Simulation summary

Br1 Ca2 N1 [R$\bar{3}$m], neutral Ca vacancy defect, +2.25% biaxial epitaxial strain on (0001) (ordered-phase indexing), 28-atom simulation cell; DFT-LDA; total spin moment m$_{s}$ of the cell: 2 μ_B; largest atomic spin magnetic moment: 0.552 μ_B